First-principles data

## clean copper (111) surface, reaction [C2H3O2]* + Hf(OiPr)4 → OiPr* + [C2H3O2]Hf(OiPr)3* (Hf(OiPr)4 = tetraisopropoxohafnium) at a full inhibitor layer of acetic acid (bound by AcOH → C2H3O2* + ½ H2; 6.7 per nm²), less one molecule per cell,, 1.48 nm² cell, gas at 10 Pa
transition-state theory on rev-vdW-DF2//r²SCAN+rVV10 results
remark: not checked against measurements; an unconfirmed saddle; with estimated vibrations
log10 of the rate constant of the reaction from the adsorbed state in s⁻¹ (250 °C): 3.0

## TiN (100), bare, reaction Ru(acac)2(CO)2 → C12H13O6Ru* + H* (by C-H scission, with the H going to the surface's N; Ru(acac)2(CO)2 = bis(acetylacetonato)dicarbonylruthenium) at a full inhibitor layer of aniline (bound by aniline → C6H6N* + ½ H2; 4.5 per nm²), 1.78 nm² cell
optB88-vdW//r²SCAN+rVV10 results
remark: not checked against measurements; from a constrained structure, not a true saddle
transition-state energy (relative to the separated reactants): 3.49 eV
activation barrier (from the adsorbed state): 4.29 eV
shift of the transition-state energy by the inhibitor (inhibited less uninhibited surface, each at its best site): 5.38 eV

## bare W(110), reaction [C6H5N]H* + Hf(OiPr)4 → [C6H5N]Hf(OiPr)3* + iPrOH (Hf(OiPr)4 = tetraisopropoxohafnium) at a full inhibitor layer of aniline (bound by aniline → C6H6N* + ½ H2; 2.7 per nm²), 1.48 nm² cell, gas at 10 Pa
transition-state theory on r²SCAN+rVV10 results
remark: not checked against measurements; the separated products may be too high; with estimated vibrations
Arrhenius activation energy of desorption of the gaseous product (250 °C): 1.01 eV
log10 of the prefactor of desorption of the gaseous product in s⁻¹ (250 °C): 16.8
log10 of the rate constant of desorption of the gaseous product in s⁻¹ (250 °C): 7.0

## a-HfO₂ (6.7 OH/nm²), reaction O-H* + HfCl4 → O-HfCl3* + HCl at a full inhibitor layer of pivalic acid (bound by tBuCOOH + OH* → C5H9O2* + H2O; 3.3 per nm²), less one molecule per cell,, 1.19 nm² cell
rev-vdW-DF2//r²SCAN+rVV10 results
remark: not checked against measurements; one patch of a glass that a learned potential made
reaction energy (from the separated reactants to the separated products): -0.45 eV

## NH₂/H-terminated Si(100)-(2×1) (one of each per dimer, all NH₂ on the same side of the dimer row), reaction N-H* + Hf(NMe2)4 → N-Hf(NMe2)3* + HNMe2 (Hf(NMe2)4 = tetrakis(dimethylamido)hafnium) at a full inhibitor layer of butanethiol (bound by BuSH + NH2* → C4H9S* + NH3; 3.4 per nm²), less one molecule per cell,, 1.18 nm² cell, gas at 10 Pa
transition-state theory on r²SCAN+rVV10 results
remark: not checked against measurements; an unconfirmed saddle; with estimated vibrations
Arrhenius activation energy of the reaction from the adsorbed state (250 °C): 0.77 eV
log10 of the prefactor of the reaction from the adsorbed state in s⁻¹ (250 °C): 8.6
log10 of the rate constant of the reaction from the adsorbed state in s⁻¹ (250 °C): 1.2
log10 of the reverse rate constant in s⁻¹ (250 °C): 9.2
log10 of the reaction probability per collision (250 °C): -10.8

## α-cristobalite SiO2(101) with 4.9 single silanols per nm², reaction O-H* + Ru(PhEt)(Et-chd) → O-Ru(PhEt)(Et-chd·H)* (Ru(PhEt)(Et-chd) = (1-ethyl-1,4-cyclohexadiene)(ethylbenzene)ruthenium), 1.63 nm² cell
optB88-vdW//r²SCAN+rVV10 results
remark: r2SCAN+rVV10 missed its lab check on barriers; a lower path may exist
activation barrier (from the adsorbed state): 0.88 eV
transition-state energy (relative to the separated reactants): -0.28 eV

## model Ru native oxide: disordered RuO₂ overlayer on Ru(0001), 3.8 OH per nm², reaction O-H* + CoCp2 → O-Co(C5H5)* + CpH (CoCp2 = bis(cyclopentadienyl)cobalt), 1.57 nm² cell
RPBE//r²SCAN+rVV10 results
remark: not checked against measurements; its electronic state is in doubt; one patch of a glass that a learned potential made
reaction energy (from the separated reactants to the adsorbed products): 1.15 eV
reaction energy (from the separated reactants to the separated products): 1.22 eV
reaction energy (from the separated reactants to the separated products, with the surface annealed): 0.60 eV
desorption energy of the gaseous product: 0.07 eV

## clean ruthenium (0001) surface, reaction Ru(tmm)(CO)3 → C7H5O3Ru* + H* (by C-H scission; Ru(tmm)(CO)3 = tricarbonyl(trimethylenemethane)ruthenium) at a full inhibitor layer of 1,3-diisopropylimidazol-2-ylidene (bound by IiPr → C9H15N2* + ½ H2; 1.9 per nm²), 1.57 nm² cell, gas at 10 Pa
transition-state theory on optB88-vdW//r²SCAN+rVV10 results
remark: not checked against measurements; assumes that the H is carried off; the inhibitors move aside, over an unknown barrier; with estimated vibrations
log10 of the net rate per site in s⁻¹, ignoring competing reactions (150 °C): -10.1
log10 of the net rate per site in s⁻¹, ignoring competing reactions (250 °C): -8.4
log10 of the net rate per site in s⁻¹, ignoring competing reactions (350 °C): -7.2